{"compound": "Ni2Sb2Se5", "space_group": "P63/mmc", "method": "r²SCAN+rVV10", "magnetic moment [μB/atom]": 0.0}